Compound & Case & Theory & Remark & Result \\
\hline
Si dangling bond (backed by three O) with added F near the interface of SiO2 on Si(001) & 3.1 Å into the amorphous SiO2 from interface 1 & HSE06 & one site in one model; the site was built around H, so may be tight; a lower structure may be missing; not checked against measurements & passivation reaction energy (negative if exothermic) exchanging atoms with F2 molecules (Fermi level at mid-gap of Si) -6.24 eV; passivation reaction energy (negative if exothermic) from HF, releasing 1/2 H2 (Fermi level at mid-gap of Si) -3.34 eV \\
oxygen vacancy with incorporated fluorine near the interface between amorphous SiO$_{2}$ and the amorphous InGaZnO$_{4}$ beneath it & 0.3 Å into the amorphous SiO2 from interface 1 & HISS & one site in one model; a nearby site is lower; a lower state of another sort isn't counted; not checked against measurements & passivation reaction energy (negative if exothermic) exchanging atoms with F2 molecules (Fermi level at mid-gap of amorphous InGaZnO4) -4.28 eV; passivation reaction energy (negative if exothermic) from HF, releasing 1/2 H2 (Fermi level at mid-gap of amorphous InGaZnO4) -1.24 eV \\
oxygen vacancy with incorporated fluorine near the interface between amorphous HfO$_{2}$ and the amorphous InGaZnO$_{4}$ beneath it & 0.0 Å into the amorphous HfO2 from interface 1 & HISS & one site in one model; includes a wider rearrangement of the stack; a lower structure may be missing; not checked against measurements & passivation reaction energy (negative if exothermic) exchanging atoms with F2 molecules (Fermi level at mid-gap of amorphous InGaZnO4) -2.43 eV; passivation reaction energy (negative if exothermic) from HF, releasing 1/2 H2 (Fermi level at mid-gap of amorphous InGaZnO4) 0.61 eV \\
regular C-C bond with added 2 F near the interface of SiO2 on the polar faces of 4H-SiC (model 4) & 1.1 Å into the 4H-SiC from interface 1, the Si face, (0001), of 4H-SiC against SiO2 & r2SCAN & one site in one model; the defect moves or rebonds away from this site; not checked against measurements & passivation reaction energy (negative if exothermic) exchanging atoms with F2 molecules (Fermi level at mid-gap of 4H-SiC) -3.48 eV; passivation reaction energy (negative if exothermic) from 2 HF, releasing H2 (Fermi level at mid-gap of 4H-SiC) 2.16 eV \\
an O vacancy with added F near the interface of amorphous HfO2 on amorphous In2O3 & 0.6 Å into the amorphous In2O3 from interface 1 & r2SCAN & one site in one model; a lower structure may be missing; not checked against measurements & passivation reaction energy (negative if exothermic) exchanging atoms with F2 molecules (Fermi level at mid-gap of amorphous In2O3) -3.42 eV; passivation reaction energy (negative if exothermic) from HF, releasing 1/2 H2 (Fermi level at mid-gap of amorphous In2O3) -0.60 eV \\
oxygen vacancy with incorporated fluorine near the interface between amorphous Al$_{2}$O$_{3}$ and the amorphous InGaZnO$_{4}$ beneath it & 0.7 Å into the amorphous InGaZnO4 from interface 2 & HISS & one site in one model; a lower structure may be missing; not checked against measurements & passivation reaction energy (negative if exothermic) exchanging atoms with F2 molecules (Fermi level at mid-gap of amorphous InGaZnO4) -3.90 eV; passivation reaction energy (negative if exothermic) from HF, releasing 1/2 H2 (Fermi level at mid-gap of amorphous InGaZnO4) -0.86 eV \\